Simulation summary

We ran r²SCAN on Cu1 Mo14 Nb1 (space group Cmmm) (under 4 GPa pressure) and found that its cell length a is 6.277 Å, its cell length b is 8.869 Å, its cell length c is 8.848 Å, its ρ is 10.11 g/cm3, its mean nearest-neighbour distance is 2.692 Å and its shortest Mo–X distance (X in the first shell) is 2.680 Å.